DFT results

r²SCAN run on Al10MoNb2Pt2W in Fmm2, at 2.5 GPa finished: lattice parameter along the a axis = 7.378 angstrom, length of lattice vector b = 7.523 angstrom, unit-cell parameter c = 17.34 angstrom, theoretical density = 7.766 g/cc, average nearest-neighbor distance ⟨d_NN⟩ = 2.642 angstrom, shortest W nearest-neighbour distance = 2.648 angstrom
PBEsol run on LuO6SbSr2 in C2/m finished: electron band mass = 0.38 m_0
LDA+SOC run on YSi2 in P6/mmm, +2% uniaxial strain along [0001], other dimensions held finished: near-Fermi-level density of states (DOS, window half-width ≈ 0.2 eV) = 0.585 states/eV per atom, average v_F = 7.000 10⁵ m/s
PBEsol run on As6Ga7P in R3m finished: electron band mass = 0.04 m_0
r²SCAN+SOC run on Ag7AuGa2Sb in Cm finished: near-Fermi-level density of states (DOS, window half-width ≈ 0.4 eV) = 0.294 states/eV per atom
PET-OMat-S (machine-learned potential) run on Cu4HgMgSe4Sn2Te4 in Amm2 (remark: without LO-TO splitting) finished: highest Γ-point phonon frequency = 259 cm^-1
HSE06 run on IrSe2 in P42/mnm finished: calculated bandgap energy = 0.0 eV [measured: IrSe2 (orthorhombic, Pnma): optical gap 1.0 eV (polycrystal, p-type, approximate value)]
SCAN0 run on BaLa2MgS5 in I4/mcm, +2% uniaxial strain along [110] finished: calculated bandgap energy = 3.3 eV
r²SCAN run on LaPdIn in P-6m2 finished: near-Fermi-level density of states (DOS, window half-width ≈ 0.2 eV) = 0.819 states/eV per atom, average v_F = 4.353 10⁵ m/s
PBEsol run on Cu4Ni3Pt in P2/m finished: near-Fermi-level density of states (DOS, window half-width ≈ 0.2 eV) = 0.925 states/eV per atom, spin polarization ratio near the Fermi energy = -8.11 %, maximum local spin moment = 0.089 μ_B
r²SCAN run on CuNi4Pt3 in I4/mmm, at 10 GPa finished: calculated bandgap energy = 0.0 eV
LDA run on AlBPSb in P-4m2 (remark: doubtful: it includes the strain energy of another functional's geometry) finished: ΔH_f = 0.1 eV per atom
PBEsol run on La2RuScSe6 in Fm-3m, at 1 GPa finished: near-Fermi-level density of states (DOS, window half-width ≈ 0.2 eV) = 0.671 states/eV per atom
PBEsol run on F5In2Pd in P4/mmm, +2% biaxial strain in the (001) plane finished: refractive index at 193 nm = 1.222, Im(ñ) at 193 nm = 1.522
PBEsol run on AgN4NaTa2 in P1 finished: electron band mass = 0.54 m_0
PBEsol run on ordered Mg0.5Cd0.5Se in Amm2, -0.5% biaxial strain in the (100) plane finished: energy at which optical absorption first reaches 10 per micrometre = 2.803 eV, power reflection coefficient at 589 nm = 21.84 %, refractive index at 589 nm = 2.737, Im(ñ) at 589 nm = 0.207, refractive index at 193 nm = 2.355, Im(ñ) at 193 nm = 1.986